Compound	Case	Theory	Remark	Gibbs free energy change on adsorption (harmonic) at 200 °C and 10 Pa [eV]	Gibbs free energy change on adsorption (harmonic) at 300 °C and 10 Pa [eV]	Gibbs free energy change on adsorption (harmonic) at 400 °C and 10 Pa [eV]
MoBr3 adsorbed on Mo/Si-terminated tetragonal MoSi2(110)	-	optB88-vdW//rev-vdW-DF2	the same calculation in rev-vdW-DF2 missed its lab check on binding energies	-3.60	-3.31	-3.02
AlCl/Ru(0001) adsorption system	-	RPBE//rev-vdW-DF2	the same calculation in rev-vdW-DF2 missed its lab check on binding energies	-1.48	-1.25	-1.02
TiF₃ adsorbed on the N/Ti termination of TiN(100)	-	optB88-vdW//rev-vdW-DF2	the same calculation in rev-vdW-DF2 missed its lab check on binding energies	-1.39	-1.11	-0.83
SiF2 adsorbed on Si/Ti-terminated C54-TiSi2(131) (axes a < b < c)	-	rev-vdW-DF2	this method missed its lab check on binding energies	-1.18	-0.92	-0.66
Al(EtCp)Cl2 adsorbed on Al-terminated RuAl(100)	-	r2SCAN+rVV10//rev-vdW-DF2	the same calculation in rev-vdW-DF2 missed its lab check on binding energies	-0.89	-0.59	-0.29
HCl surface species on a Mo₃Si(110) slab with silicon termination	-	r2SCAN+rVV10//rev-vdW-DF2	the same calculation in rev-vdW-DF2 missed its lab check on binding energies	0.67	0.87	1.06
NH₃ adsorbed on the Al/Ni termination of NiAl(110)	-	r2SCAN+rVV10//rev-vdW-DF2	the same calculation in rev-vdW-DF2 missed its lab check on binding energies	0.12	0.33	0.54
HMe-amd adsorbed on Ru/Si-terminated CsCl-type RuSi(110)	HMe-amd: N,N'-dimethylacetamidine	r2SCAN+rVV10//rev-vdW-DF2	the same calculation in rev-vdW-DF2 missed its lab check on binding energies	-0.07	0.20	0.48
CH₃C(CH₂)NH₂ surface species on a NiSi₂(111) slab with silicon termination	-	r2SCAN+rVV10//rev-vdW-DF2	the same calculation in rev-vdW-DF2 missed its lab check on binding energies	-0.03	0.23	0.48
HCN on the Sc/Si-terminated ScSi(010) surface (c < a < b setting)	-	RPBE//rev-vdW-DF2	the same calculation in rev-vdW-DF2 missed its lab check on binding energies	-0.10	0.15	0.39
AlF3 adsorbed on Ir(111)	-	rev-vdW-DF2	this method missed its lab check on binding energies	0.01	0.25	0.49
WOCl₄/t-WSi₂(112) (Si-terminated)	-	rev-vdW-DF2	this method missed its lab check on binding energies; some starts fell apart, so it may be short-lived	-0.95	-0.68	-0.41
CO adsorbed on the Al/Rh termination of RhAl(110)	-	rev-vdW-DF2	this method missed its lab check on binding energies	-0.73	-0.51	-0.28
CH₃CHCH₂ on Al-terminated θ-CuAl₂(001)	-	r2SCAN+rVV10//rev-vdW-DF2	the same calculation in rev-vdW-DF2 missed its lab check on binding energies	-0.01	0.26	0.52
CH3C(O)NCH2 adsorbed on Ni(111)	-	rev-vdW-DF2	this method missed its lab check on binding energies	-0.71	-0.41	-0.12
NO* on the N-terminated ε-TaN(101̄1) surface	-	rev-vdW-DF2	this method missed its lab check on binding energies	-3.14	-2.87	-2.62
Rh(cod)Cp adsorbed on Rh(211)	cod: 1,5-cyclooctadiene	r2SCAN+rVV10//rev-vdW-DF2	the same calculation in rev-vdW-DF2 missed its lab check on binding energies; the slab's lower magnetic state isn't used	-2.40	-2.09	-1.79
H₂O surface species on a TaSi₂(101̄2) slab with silicon termination	-	rev-vdW-DF2	this method missed its lab check on binding energies	0.65	0.86	1.07
BH₃/W(110) adsorption system	-	r2SCAN+rVV10//rev-vdW-DF2	the same calculation in rev-vdW-DF2 missed its lab check on binding energies	-2.25	-2.00	-1.75
surface-bound SiH₂Cl₂ on PtSi (011) in the b < a < c axis setting, Si-terminated	-	r2SCAN+rVV10//rev-vdW-DF2	the same calculation in rev-vdW-DF2 missed its lab check on binding energies	0.75	0.98	1.20
SiCl3OC(CH3)(CHC(CH3)(O)) adsorbed on Si-terminated MnP-type RhSi(011) (axes b < a < c)	-	r2SCAN+rVV10//rev-vdW-DF2	the same calculation in rev-vdW-DF2 missed its lab check on binding energies; a lower, chelated state may have been missed	-0.89	-0.58	-0.27
Al(N(CH3)2)2(CH3) adsorbed on Al-terminated Al3Ta(110)	-	r2SCAN+rVV10//rev-vdW-DF2	the same calculation in rev-vdW-DF2 missed its lab check on binding energies	-1.44	-1.10	-0.77
AlH₂Cl/Mo(110) adsorption system	-	optB88-vdW//rev-vdW-DF2	the same calculation in rev-vdW-DF2 missed its lab check on binding energies; some starts fell apart, so it may be short-lived	-1.76	-1.51	-1.27
AlH(CH3)2 adsorbed on Al-terminated Al3Ti(110)	-	rev-vdW-DF2	this method missed its lab check on binding energies; some starts fell apart, so it may be short-lived	-0.11	0.16	0.43
c-CH₂CH₂CH₂CHCH on CoSi₂(110) with mixed Co/Si termination	-	optB88-vdW//rev-vdW-DF2	the same calculation in rev-vdW-DF2 missed its lab check on binding energies	-0.10	0.18	0.46
cyclo[CH2CH2CH2CHCH] adsorbed on Al/Ir-terminated IrAl(110)	-	optB88-vdW//rev-vdW-DF2	the same calculation in rev-vdW-DF2 missed its lab check on binding energies	0.04	0.32	0.60
NH3 adsorbed on Si-terminated ZrSi2(021) (axes c < a < b)	-	optB88-vdW//rev-vdW-DF2	the same calculation in rev-vdW-DF2 missed its lab check on binding energies	0.22	0.45	0.67
CH₃ surface species on a NbSi₂(101̄2) slab with silicon termination	-	RPBE//rev-vdW-DF2	the same calculation in rev-vdW-DF2 missed its lab check on binding energies	-0.76	-0.51	-0.26
Hdmap adsorbed on Ni-terminated δ-Ni2Si(100) (axes b < a < c)	Hdmap: 1-dimethylamino-2-propanol	rev-vdW-DF2	this method missed its lab check on binding energies	-0.30	0.00	0.29
HBr adsorbed on Al-terminated γ-TiAl(110)	-	rev-vdW-DF2	this method missed its lab check on binding energies	0.70	0.91	1.11
SiH3OCH(CH2N(CH3)2)(CH3) adsorbed on Ni/Si-terminated NiSi(010) (axes b < a < c)	-	rev-vdW-DF2	this method missed its lab check on binding energies	-0.12	0.20	0.51
C2H6 adsorbed on Si-terminated TiSi(210) (axes b < c < a)	-	r2SCAN+rVV10//rev-vdW-DF2	the same calculation in rev-vdW-DF2 missed its lab check on binding energies	0.64	0.85	1.05